Computed values

rearranged OH-terminated amorphous InGaZnO<sub>4</sub> after adsorption of 5.2 HCl/nm², A = 1.16 nm² per surface cell by r²SCAN+rVV10 (remark: a rebuilt layer, which a real surface needn't reach; one patch of a glass that a learned potential made) => avg. Bader partial charge prior to modification, surface Zn binding 1 added Cl 1.34 e, Q<sub>Bader</sub> (mean, after modification) of surface Zn bonded to 1 added Cl 1.32 e, d<sub>bb</sub>(Zn–O), mean over intact back bonds, before modification, surface Zn bonded to 1 added Cl 1.968 angstrom, mean bond distance from surface Zn carrying 1 added Cl to its back-bonded O neighbors, intact bonds, after modification 1.998 angstrom
AlN(10-10) + 13.0 H/nm² (adsorbed on the bare surface), A = 0.93 nm² per surface cell by r²SCAN+rVV10 => avg. Bader partial charge prior to modification, surface N binding 1 added H -2.42 e, Q<sub>Bader</sub> (mean, after modification) of surface N bonded to 1 added H -2.08 e, d<sub>bb</sub>(N–Al), mean over intact back bonds, before modification, surface N bonded to 1 added H 1.804 angstrom, mean bond distance from surface N carrying 1 added H to its back-bonded Al neighbors, intact bonds, after modification 1.892 angstrom
initially bare CoSi2(111), ending in a Si-Co-Si trilayer, after adsorbing 12.8 F per nm², A = 1.10 nm² per surface cell by r²SCAN+rVV10 (remark: a rebuilt layer, which a real surface needn't reach) => avg. Bader partial charge prior to modification, surface Si binding 1 added F 0.41 e, Q<sub>Bader</sub> (mean, after modification) of surface Si bonded to 1 added F 1.14 e, d<sub>bb</sub>(Si–Co), mean over intact back bonds, before modification, surface Si bonded to 1 added F 2.264 angstrom, mean bond distance from surface Si carrying 1 added F to its back-bonded Co neighbors, intact bonds, after modification 2.325 angstrom
initially bare amorphous Al2O3, after adsorbing 14.4 HF per nm², 1.11 nm² cell by r²SCAN+rVV10 (remark: a rebuilt layer, which a real surface needn't reach; one patch of a glass that a learned potential made; the slab may be too thin) => avg. Bader partial charge prior to modification, surface Al binding 1 added F 2.58 e, Q<sub>Bader</sub> (mean, after modification) of surface Al bonded to 1 added F 2.60 e, d<sub>bb</sub>(Al–O), mean over intact back bonds, before modification, surface Al bonded to 1 added F 1.818 angstrom, mean bond distance from surface Al carrying 1 added F to its back-bonded O neighbors, intact bonds, after modification 1.834 angstrom
fully dehydroxylated, siloxane-bridged α-quartz SiO<sub>2</sub>(0001) following uptake of 2.8 HF/nm² on the clean surface, A = 1.44 nm² per surface cell by r²SCAN+rVV10 (remark: a rebuilt layer, which a real surface needn't reach) => avg. Bader partial charge prior to modification, surface O binding 1 added H -1.68 e, Q<sub>Bader</sub> (mean, after modification) of surface O bonded to 1 added H -1.49 e, d<sub>bb</sub>(O–Si), mean over intact back bonds, before modification, surface O bonded to 1 added H 1.623 angstrom, mean bond distance from surface O carrying 1 added H to its back-bonded Si neighbors, intact bonds, after modification 1.603 angstrom
H-terminated Si(111) surface, one H atop each top Si atom, after Cl substitution of 7.8 H nm⁻², A = 1.15 nm² per surface cell by r²SCAN+rVV10 => avg. Bader partial charge prior to modification, surface Si binding 1 added Cl 0.67 e, Q<sub>Bader</sub> (mean, after modification) of surface Si bonded to 1 added Cl 0.71 e, ⟨d(Si–Si)⟩ of the intact back bonds before modification for surface Si bonded to 1 of the added Cl atoms 2.346 angstrom, mean d(Si–Si) of intact back bonds, post-modification, surface Si with 1 added Cl 2.349 angstrom
F adsorbed on clean Al(100), coverage 6.3 nm⁻², A = 1.27 nm² per surface cell by r²SCAN+rVV10 (remark: a rebuilt layer, which a real surface needn't reach) => average Bader charge before modification on lifted surface Al bonded to 3 added F 0.00 e, initial (pre-modification) average length of the surviving Al–Al back bonds of a lifted surface Al that gains 3 F from the added atoms 2.820 angstrom, post-modification mean bond distance of intact back bonds to Al for lifted surface Al coordinated by 3 added F 2.540 angstrom
rearranged form of amorphous Si3N4 with F and NH, after replacing 1.7 N per nm² by 3 F each, A = 1.16 nm² per surface cell by r²SCAN+rVV10 (remark: a rebuilt layer, which a real surface needn't reach; one patch of a glass that a learned potential made) => avg. Bader partial charge prior to modification, surface Si binding 1 added F 3.20 e, Q<sub>Bader</sub> (mean, after modification) of surface Si bonded to 1 added F 3.26 e, d<sub>bb</sub>(Si–N), mean over intact back bonds, before modification, surface Si bonded to 1 added F 1.756 angstrom, mean bond distance from surface Si carrying 1 added F to its back-bonded N neighbors, intact bonds, after modification 1.732 angstrom
F adsorbed on clean Cu(111), coverage 13.7 nm⁻², A = 0.66 nm² per surface cell by r²SCAN+rVV10 (remark: a rebuilt layer, which a real surface needn't reach) => avg. Bader partial charge prior to modification, surface Cu binding 1 added F -0.02 e, Q<sub>Bader</sub> (mean, after modification) of surface Cu bonded to 1 added F 0.26 e, ⟨d(Cu–Cu)⟩ of the intact back bonds before modification for surface Cu bonded to 1 of the added F atoms 2.513 angstrom, mean d(Cu–Cu) of intact back bonds, post-modification, surface Cu with 1 added F 2.520 angstrom
H adsorbed on clean Ru(0001), coverage 15.9 nm⁻², A = 0.76 nm² per surface cell by r²SCAN+rVV10 => avg. Bader partial charge prior to modification, surface Ru binding 3 added H -0.06 e, Q<sub>Bader</sub> (mean, after modification) of surface Ru bonded to 3 added H 0.22 e, ⟨d(Ru–Ru)⟩ of the intact back bonds before modification for surface Ru bonded to 3 of the added H atoms 2.656 angstrom, mean d(Ru–Ru) of intact back bonds, post-modification, surface Ru with 3 added H 2.670 angstrom
H/ML-MoS<sub>2</sub> at 5.7 H per nm², A = 1.40 nm² per surface cell by r²SCAN+rVV10 (remark: this coverage is unstable against its neighbours, or a lower structure was missed) => avg. Bader partial charge prior to modification, surface Mo binding 1 added H 1.33 e, Q<sub>Bader</sub> (mean, after modification) of surface Mo bonded to 1 added H 1.36 e, d<sub>bb</sub>(Mo–S), mean over intact back bonds, before modification, surface Mo bonded to 1 added H 2.403 angstrom, mean bond distance from surface Mo carrying 1 added H to its back-bonded S neighbors, intact bonds, after modification 2.435 angstrom
NiAl(110) + 26.0 O/nm² (adsorbed on the bare surface), A = 0.92 nm² per surface cell by r²SCAN+rVV10 (remark: a rebuilt layer, which a real surface needn't reach) => average Bader charge before modification on lifted surface Al bonded to 3 added O 2.00 e, average Bader atomic charge after the modification, for lifted surface Al bonded to 3 of the added O 2.38 e, mean intact Al–Ni back-bond length prior to modification for a raised surface Al atom that binds 3 added O 2.443 angstrom, mean intact Al–Ni back-bond length after modification for a raised surface Al atom bound to 3 added O 2.657 angstrom
4H-SiC(0001), with one H on each top Si atom, after adsorbing 6.1 HF per nm², A = 0.98 nm² per surface cell by r²SCAN+rVV10 (remark: a rebuilt layer, which a real surface needn't reach; on the hexagonally stacked one of this polytype's two terraces) => avg. Bader partial charge prior to modification, surface C binding 1 added H -2.89 e, Q<sub>Bader</sub> (mean, after modification) of surface C bonded to 1 added H -2.18 e, d<sub>bb</sub>(C–Si), mean over intact back bonds, before modification, surface C bonded to 1 added H 1.883 angstrom, mean bond distance from surface C carrying 1 added H to its back-bonded Si neighbors, intact bonds, after modification 1.875 angstrom
HBr-covered InP(110) (8.2 HBr/nm², initially bare), A = 1.47 nm² per surface cell by r²SCAN+rVV10 (remark: a rebuilt layer, which a real surface needn't reach) => avg. Bader partial charge prior to modification, surface In binding 1 added Br 0.90 e, Q<sub>Bader</sub> (mean, after modification) of surface In bonded to 1 added Br 1.10 e, d<sub>bb</sub>(In–P), mean over intact back bonds, before modification, surface In bonded to 1 added Br 2.538 angstrom, mean bond distance from surface In carrying 1 added Br to its back-bonded P neighbors, intact bonds, after modification 2.546 angstrom
hydroxylated monoclinic ZrO<sub>2</sub>(-111) with 4.5 μ-OH per nm², after adsorbing 3.0 HF/nm², A = 1.33 nm² per surface cell by r²SCAN+rVV10 (remark: a rebuilt layer, which a real surface needn't reach) => avg. Bader partial charge prior to modification, surface O binding 1 added H -1.27 e, Q<sub>Bader</sub> (mean, after modification) of surface O bonded to 1 added H -1.29 e, d<sub>bb</sub>(O–Zr), mean over intact back bonds, before modification, surface O bonded to 1 added H 2.164 angstrom, mean bond distance from surface O carrying 1 added H to its back-bonded Zr neighbors, intact bonds, after modification 2.311 angstrom
RuAl(110) + 16.0 F/nm² (adsorbed on the bare surface), A = 1.00 nm² per surface cell by r²SCAN+rVV10 (remark: a rebuilt layer, which a real surface needn't reach; r2SCAN+rVV10's magnetism here may be an artefact) => avg. Bader partial charge prior to modification, surface Ru binding 1 added F -1.83 e, Q<sub>Bader</sub> (mean, after modification) of surface Ru bonded to 1 added F 0.17 e, d<sub>bb</sub>(Ru–Al), mean over intact back bonds, before modification, surface Ru bonded to 1 added F 2.576 angstrom, mean bond distance from surface Ru carrying 1 added F to its back-bonded Al neighbors, intact bonds, after modification 2.906 angstrom
initially adsorbate-free β-Ga<sub>2</sub>O<sub>3</sub>(010) surface in a rearranged configuration, carrying adsorbed H at 2.9/nm², A = 1.37 nm² per surface cell by r²SCAN+rVV10 (remark: a rebuilt layer, which a real surface needn't reach) => avg. Bader partial charge prior to modification, surface Ga binding 1 added H 1.95 e, Q<sub>Bader</sub> (mean, after modification) of surface Ga bonded to 1 added H 1.65 e, d<sub>bb</sub>(Ga–O), mean over intact back bonds, before modification, surface Ga bonded to 1 added H 2.003 angstrom, mean bond distance from surface Ga carrying 1 added H to its back-bonded O neighbors, intact bonds, after modification 1.904 angstrom
(10-10) surface of wurtzite ZnO with 4.5 HBr per nm² adsorbed on the bare surface, A = 1.34 nm² per surface cell by r²SCAN+rVV10 => avg. Bader partial charge prior to modification, surface Zn binding 1 added Br 1.24 e, Q<sub>Bader</sub> (mean, after modification) of surface Zn bonded to 1 added Br 1.22 e, d<sub>bb</sub>(Zn–O), mean over intact back bonds, before modification, surface Zn bonded to 1 added Br 1.888 angstrom, mean bond distance from surface Zn carrying 1 added Br to its back-bonded O neighbors, intact bonds, after modification 1.993 angstrom
bixbyite-type In<sub>2</sub>O<sub>3</sub>(111) prehydroxylated with 3.4 OH/nm² in bridge sites, after uptake of 0.6 HF/nm², A = 1.78 nm² per surface cell by r²SCAN+rVV10 => avg. Bader partial charge prior to modification, surface In binding 1 added F 1.90 e, Q<sub>Bader</sub> (mean, after modification) of surface In bonded to 1 added F 1.99 e, d<sub>bb</sub>(In–O), mean over intact back bonds, before modification, surface In bonded to 1 added F 2.157 angstrom, mean bond distance from surface In carrying 1 added F to its back-bonded O neighbors, intact bonds, after modification 2.207 angstrom
fluorinated monoclinic HfO<sub>2</sub>(001), with 7.6 bridging F per nm², after replacing 5.7 O per nm² by 2 F each, A = 1.05 nm² per surface cell by r²SCAN+rVV10 (remark: the starting surface has a lower form) => avg. Bader partial charge prior to modification, surface Hf binding 2 added F 2.75 e, Q<sub>Bader</sub> (mean, after modification) of surface Hf bonded to 2 added F 2.82 e, pre-modification mean length of intact back-bonds to F and O at surface Hf sites that receive 2 added F 2.153 angstrom, average length of intact back bonds to F and O after modification, for surface Hf bonded to 2 added F 2.135 angstrom
TiN(100) + 5.6 Cl/nm² (adsorbed on the bare surface), A = 0.71 nm² per surface cell by r²SCAN+rVV10 => avg. Bader partial charge prior to modification, surface Ti binding 1 added Cl 1.84 e, Q<sub>Bader</sub> (mean, after modification) of surface Ti bonded to 1 added Cl 2.00 e, d<sub>bb</sub>(Ti–N), mean over intact back bonds, before modification, surface Ti bonded to 1 added Cl 2.092 angstrom, mean bond distance from surface Ti carrying 1 added Cl to its back-bonded N neighbors, intact bonds, after modification 2.155 angstrom
GaN(0001), with OH on three in four of the top Ga atoms and H2O on the rest, after adsorbing 7.6 HF per nm², 1.05 nm² cell by r²SCAN+rVV10 (remark: a rebuilt layer, which a real surface needn't reach; the polar slab has an unscreened field; the starting surface has a lower form) => avg. Bader partial charge prior to modification, surface Ga binding 1 added F 1.74 e, Q<sub>Bader</sub> (mean, after modification) of surface Ga bonded to 1 added F 1.81 e, d<sub>bb</sub>(Ga–N), mean over intact back bonds, before modification, surface Ga bonded to 1 added F 1.948 angstrom, mean bond distance from surface Ga carrying 1 added F to its back-bonded N neighbors, intact bonds, after modification 1.946 angstrom
GaAs(110) + 17.7 Cl/nm² (adsorbed on the bare surface), A = 1.35 nm² per surface cell by r²SCAN+rVV10 (remark: a rebuilt layer, which a real surface needn't reach) => avg. Bader partial charge prior to modification, surface As binding 1 added Cl -0.63 e, Q<sub>Bader</sub> (mean, after modification) of surface As bonded to 1 added Cl 0.44 e, d<sub>bb</sub>(As–Ga), mean over intact back bonds, before modification, surface As bonded to 1 added Cl 2.417 angstrom, mean bond distance from surface As carrying 1 added Cl to its back-bonded Ga neighbors, intact bonds, after modification 2.473 angstrom
rearranged form of bare C54-TiSi2(001), after adsorbing 15.3 H per nm², A = 1.57 nm² per surface cell by r²SCAN+rVV10 (remark: a rebuilt layer, which a real surface needn't reach) => avg. Bader partial charge prior to modification, surface Ti binding 3 added H 1.25 e, Q<sub>Bader</sub> (mean, after modification) of surface Ti bonded to 3 added H 1.28 e, average intact back-bond distance to Si and Ti prior to modification, for surface Ti subsequently coordinated by 3 added H 2.633 angstrom, bond distance averaged over the intact back bonds from surface Ti carrying 3 added H to its Si and Ti neighbors, after modification 2.619 angstrom